Computed values

Al$_{3}$Pd$_{2}$ (P$\bar{3}$m1), 0.2 at% Pd above stoichiometry / PBEsol + transition-state theory with r2SCAN vibrations (remark: the same calculation in r2SCAN missed its lab check on diffusion in compounds; a lower path may exist) / activation energy for net-transport (non-tracer) diffusion of Al along the c axis at 300 °C: 1.23 eV / log10 D_Al (cm²/s) at 100 °C, ∥ c, net transport, not tracer: -15.9 / log10 D_Al (cm²/s) at 300 °C, ∥ c, net transport, not tracer: -10.1 / log10 D_Al (cm²/s) at 400 °C, ∥ c, net transport, not tracer: -8.5
disilicon dinitride oxide (Si$_{2}$N$_{2}$O) (Cmc2$_{1}$), boron–hydrogen defect pair (B$_{Si}$–H$_{i}$), q = 0 / r2SCAN / Q_Si (Bader, single atom at r = 3.8 Å from the defect centre): 3.12 e / Q_N (Bader, single atom at r = 3.8 Å from the defect centre): -2.31 e / Q_O (Bader, single atom at r = 3.9 Å from the defect centre): -1.64 e / Q_N (Bader, single atom at r = 4.2 Å from the defect centre): -2.31 e
amorphous ternary oxide containing indium and gallium in a mole ratio of 3 to 1, In atom (bonded to 6 O; 3.63 Å from the defect) at an O vacancy holding one H (charge +1; as H on metal; the missing O was bonded to 2 In and 2 Ga; nearest metals Ga at 2.0 Å, In at 2.1 Å, Ga at 2.3 Å, In at 2.7 Å and Ga at 3.3 Å) / r2SCAN (remark: not checked against measurements; a learned potential made the glass; without the cell's charged background, about 0.2 eV higher per unit of positive charge; with the core hole its sign may differ) / In 1s binding energy shift without final-state effects, relative to the In average in the defect-free film: -0.34 eV / ΔE$_{B}$(In 1s, initial state) with respect to the same site in the defect-free cell: 0.00 eV
gas-phase dissociative ionization e⁻ + IrCp(C2H4)(CO) → IrCp(CO) + C2H4⁺ + 2 e⁻ / r2SCAN-D4//ωB97X-D3(BJ) (remark: not checked against measurements; a ground state's spin is unsure) / minimum energy thermochemically required for the reaction at 0 K: 12.79 eV